* BaCa₃Te₅Zn (space group Cm): DFT-PBEsol lowest optical phonon frequency at Γ (imaginary shown as negative) -41.83 cm-1
* AsLa₂Te (space group R-3m), +0.5% biaxial strain parallel to (11-20): DFT-PBEsol lowest optical phonon frequency at Γ (imaginary shown as negative) 99.47 cm-1
* Cd₂Hg₃Te₆Zn (space group P3m1): DFT-r2SCAN lowest optical phonon frequency at Γ (imaginary shown as negative) 15.49 cm-1, Tr(κL)/3 at room temperature 1.141 W m⁻¹ K⁻¹, isotopically pure lattice thermal conductivity κ_pure at room temperature, averaged over x, y and z 1.146 W m⁻¹ K⁻¹
* GeHfO₄ (space group Cmmm): SevenNet-0 (machine-learned potential) lowest optical phonon frequency at Γ (imaginary shown as negative) 133.3 cm-1
* BaBiClO₂ (space group I4mm): DFT-r2SCAN lowest optical phonon frequency at Γ (imaginary shown as negative) 75.48 cm-1, ⟨ε∞⟩ 4.309, mean long-wavelength refractive index 2.076, ne − no -0.226
* Rb3YCl6 (space group R-3): HISS lowest optical phonon frequency at Γ (imaginary shown as negative) 49.32 cm-1
* Hf₅Pd₃ (space group P4/mmm), using the Hf₅Ni₃ cell parameters: SevenNet-0 (machine-learned potential) lowest optical phonon frequency at Γ (imaginary shown as negative) 37.94 cm-1
* RbLiGa2S4 (space group I-4), +2% biaxial strain in the (100) plane: DFT-r2SCAN lowest optical phonon frequency at Γ (imaginary shown as negative) 20.58 cm-1
* Ba2ZnO3 (space group Pnma), on the lattice of Sr2ZnO3: rigid-ion Morse (force field) lowest optical phonon frequency at Γ (imaginary shown as negative) 39.22 cm-1
* CsLiZnTe2 (space group I-4m2): r2SCAN+D3(BJ) lowest optical phonon frequency at Γ (imaginary shown as negative) 57.89 cm-1, ⟨ε∞⟩ 5.503, mean long-wavelength refractive index 2.346, ne − no -0.183
* CdHg3O4 (space group Pm), +2% biaxial strain in the (010) plane, other dimensions held: r2SCAN+D3(BJ) lowest optical phonon frequency at Γ (imaginary shown as negative) 14.47 cm-1
* B4NP2As (space group R3m): GFN1-xTB (tight binding) lowest optical phonon frequency at Γ (imaginary shown as negative) 123.4 cm-1